First-principles data

RPA@r2SCAN gives IrCu5 (P4/mmm) an E_f of 0.1 eV per atom. LDA gives intermetallic CrRh (No. 38) a calculated E_gap of 0.0 eV. PBEsol predicts that ordered Ga0.2Al0.8N (No. 82) (+2% uniaxial strain along [110]) (remark: without LO-TO splitting) has a maximum zone-center phonon frequency (no LO-TO splitting) of 713 cm^-1. HSE06 predicts that RbLiHfF6 (P312) has an electron band mass of 0.62 m₀. HSE06 predicts that tetragonal scheelite BiVO4 (No. 88) (-3% uniaxial strain along [001]) has a calculated lowest direct band-gap energy E_dir of 3.425 eV, a directional harmonic mean hole mass ⟨1/mh*⟩⁻¹ of 1.025 m₀, an energy relative to the unstrained structure of 4.781 meV atom⁻¹ and a σ (uniaxial, tension positive) of -4.055 GPa. PBEsol predicts that ordered YTa0.5Nb0.5O4 (No. 3) has a cell volume per atom of 12 Å^3/atom. r²SCAN predicts that rubidium strontium tin sulfide (Rb2SrSn2S4) (No. 12) (-1% biaxial strain in the (001) plane) has a cell volume per atom of 30 Å^3/atom. PBEsol predicts that ordered Al0.5Ga0.5 (No. 166) (-1% biaxial strain in the (0001) plane) (remark: doubtful: the k-mesh, or the interpolation on it, may be too coarse) has a cell volume per atom of 17 Å^3/atom. optB88-vdW predicts that InPd6Te (P4/mmm) (+2% uniaxial strain along [110], other dimensions held) has a D(E) averaged from about 0.2 eV below to about 0.2 eV above EF of 0.634 states/eV per atom, an energy relative to the unstrained structure of 3.778 meV atom⁻¹ and a σ (uniaxial, tension positive) of 3.407 GPa. PBEsol gives intermetallic Fe7Sn (No. 139) (-3% uniaxial strain along [001]) a cell volume per atom of 12 Å^3/atom. r2SCAN+D3(BJ)-ATM+SOC gives C4H20B4Br2N2O6 (P-1) (at 3 GPa) a cell volume per atom of 8 Å^3/atom. r²SCAN gives intermetallic Au6Al (No. 148) (at 5 GPa) a D(E) averaged from about 0.2 eV below to about 0.2 eV above EF of 0.306 states/eV per atom. MS-PBEl predicts that Mg2Fe2Ge2N (No. 12) has a D(E) averaged from about 0.2 eV below to about 0.2 eV above EF of 0.447 states/eV per atom. r²SCAN gives intermetallic Zr2AgNi3In2 (No. 115) (-3% uniaxial strain along [001]) a lattice parameter a of 4.545 Å, a c of 6.315 Å, a calculated density of 8.862 g/cc, an avg. NN distance rNN of 2.733 Å, a d_min(Ni–first shell) of 2.699 Å and a d_max from Ni to its first coordination shell of 3.214 Å. vdW-DF-cx predicts that In3Sc2P5 (R-3m) has a D(E) averaged from about 0.2 eV below to about 0.2 eV above EF of 0.230 states/eV per atom. rVV10 gives C4H8N10O8 (No. 2) an E_f of -0.1 eV per atom. PBEsol gives intermetallic Ag2CuSn2 (No. 12) (on the lattice of Ag2CuAl2) a D(E) averaged from about 0.2 eV below to about 0.2 eV above EF of 0.289 states/eV per atom. LDA predicts that V3B2 (P4/mbm) (+1.6% biaxial strain in the (001) plane) has a calculated E_gap of 0.0 eV. Experiment gives unstrained V3B2 (P4/mbm) a band gap of 0 eV (metallic, no gap). PET-OMAD-S (machine-learned potential) gives barium magnesium arsenide (Ba2MgAs2) (No. 72) a cell volume per atom of 31 Å^3/atom. r2SCAN+D3(BJ) gives hafnium niobium tin sulfide (HfNbSnS6) (No. 149) a D(E) averaged from about 0.4 eV below to about 0.4 eV above EF of 0.234 states/eV per atom. GAM predicts that RbAg2TlSe2 (P-3m1) has an elastic stiffness coefficient c33 of 27.19 GPa, an elastic stiffness coefficient c44 of 8.91 GPa, a VRH Poisson's ratio of 0.284, an isotropic aggregate VP of 2.597 km/s, a transverse wave speed cT in a polycrystalline solid of 1.425 km/s and an elastic-constant Debye temperature TD of 149.4 K. PBEsol predicts that MnRh5Co2 (I4/mmm) has an elastic stiffness coefficient c13 of 178.4 GPa, an elastic stiffness coefficient c33 of 356.6 GPa, an elastic stiffness coefficient c44 of 189.3 GPa, a maximum site-projected spin moment of 2.597 Bohr magnetons, a VRH Poisson's ratio of 0.253 and an isotropic aggregate VP of 6.186 km/s. r²SCAN predicts that scandium zirconium selenide (Sc4ZrSe) (No. 15) has an E_f of -0.5 eV per atom. MACE-MPA-0 (machine-learned potential) gives titanium gallium nitride (Ti3GaN2) (No. 194) an E_f of -1.4 eV per atom.